TbPd2Sn (space group Fm-3m)
functional: r2SCAN
Tc for a Coulomb pseudopotential of 0.10 with 4f moments neglected: 7.1 K
Tc for a Coulomb pseudopotential of 0.16 with 4f moments neglected: 5.7 K

HgP2 (space group Pna21)
functional: r2SCAN
V/N: 23.1 Å³ per atom